DFT results

compound & case & functional & remark & mean energy of the lowest majority-spin Mo d level in the conduction band (above the valence band edge) [eV] & bottom of the lowest majority-spin Mo d level in the conduction band (above the valence band edge) [eV] & top of the lowest majority-spin Mo d level in the conduction band (above the valence band edge) [eV] & occupation of the lowest majority-spin Mo d state in the CB [%] & share on Mo of the lowest majority-spin Mo d level in the conduction band [%] \\
\hline
SnO2 (P42/mnm) with Mo on 3.12% of the Sn sites (8.6×10²⁰ cm⁻³) & periodic array of neutral dopants, at the undoped r2SCAN lattice, no spin-orbit coupling & DFT-r2SCAN & not checked against measurements; dopant states pin the Fermi level, so the carrier count is an estimate & 2.16 & 2.15 & 2.18 & 92 & 71 \\
P63mc phase of ZnO incorporating 1.2×10²¹ Mo atoms per cm³ in place of 2.78% of its Zn atoms & neutral dopants in a periodic supercell, lattice constants fixed at the undoped r2SCAN values, 3m site symmetry, without SOC & TASK on r2SCAN geometries & not checked against measurements; dopant states pin the Fermi level, so the carrier count is an estimate & 3.46 & 3.19 & 3.62 & 29 & 59 \\